Simulation summary

When IrAlF<sub>6</sub> [R-3] is calculated with HSE06, the theoretical direct band gap is 4.502 eV.

We ran evGW0@r²SCAN on tetragonal CaTiO3 [I4/mcm] (+1.5% uniaxial strain along [110]) and found that its theoretical direct band gap is 4.374 eV. When unstrained CaTiO3 (orthorhombic perovskite, Pnma) is measured, the smallest direct gap is 3.5 eV (Gamma-Gamma, approximate).

When Ba6SiGeO2 [I-42m] (+3% uniaxial strain along [110]) is calculated with HSE12s, the theoretical direct band gap is 0.199 eV.

We ran r²SCAN+rVV10 on CO<sub>2</sub> (carbon dioxide) [Pbcn] and found that its theoretical direct band gap is 7.264 eV.

We ran evGW@r²SCAN on Ba<sub>3</sub>ZnSe<sub>4</sub> [R-3c] (+1.6% uniaxial strain along [0001]) and found that its theoretical direct band gap is 3.200 eV and its median optical transition energy is 6.985 eV.

When ZrPt<sub>2</sub>Se<sub>6</sub> [C2/m] (-2.4% biaxial strain in the (001) plane) is calculated with evGW0@PBEsol, the theoretical direct band gap is 1.153 eV.

When Sn2BiGaSe2S3 [Cm] (on the lattice of Sn2BiSbSe2S3) is calculated with HSE06, the theoretical direct band gap is 1.373 eV and the median optical transition energy is 3.357 eV.

When BaCuSb [P63/mmc] (+0.5% biaxial strain in the (10-10) plane) is calculated with HSE06 (remark: doubtful: the gap is so narrow that the bands may be crossed or inverted), the theoretical direct band gap is 0.599 eV.